crystal  symmetry  theory  formation energy from the elements [eV/atom]  observed
TlSc₃N  Pm3̄m  r2SCAN  -1.2  -
SnPbTe₂  R3̄m  r2SCAN+rVV10  -0.4  -
HgSb₂S₄  C2/m  r2SCAN+rVV10  -0.3  -
W₄NaO₈  I4/m  r2SCAN  -2.0  -
Re₂La₂I  P6₃/mmc  r2SCAN+rVV10  -0.6  -
Sn₂Os  Fm3̄m  r2SCAN  0.2  -
GaZrF7  Cmme  r2SCAN  -3.5  -
ThTiBr8  I-4  r2SCAN+rVV10  -1.5  -
CrInS₃  R3c  r2SCAN  -0.8  -
Zr2CoCu  Fm-3m  r2SCAN  -0.2  -
Al₂Os₂CaB  P4/mmm  r2SCAN+rVV10  -0.4  -
PbHfO3  P4mm  r2SCAN  -2.8  -
Ga₅Mg₂  I4/mmm  r2SCAN  -0.1  formation enthalpy -69.3 kJ/mol, or -0.1026 eV/atom (referred to solid Mg and solid Ga)
Ga₈Tc₃Y₃  Immm  r2SCAN  -0.5  -
ZrHgCu₂Se₄  I4̄2m  r2SCAN  -0.6  -
Zn₅Mg₁₃Te₆O₃₆  P1  r2SCAN  -2.1  -